compound & symmetry & system & functional & remark & result \\
\hline
CaF2 & Fm-3m & Na on Ca's site next to a vacancy of F, charge 0, atom: Na with 7 F at 2.28 to 2.40 Å, part of the defect & HSE06 ΔSCF on r2SCAN geometries & such values missed their lab check, which had only other elements & Na 1s core-level binding energy shift relative to substitutional Na on the Ca site in charge state -1 0.48 eV \\
zinc-blende ZnS & F-43m & Na on Zn's site next to a vacancy of S, charge +1, atom: Na with 3 S at 2.63 Å, part of the defect & PBEsol ΔSCF on r2SCAN geometries & such values missed their lab check, which had only other elements & Na 1s core-level binding energy shift relative to substitutional Na on the Zn site in charge state -1 2.36 eV \\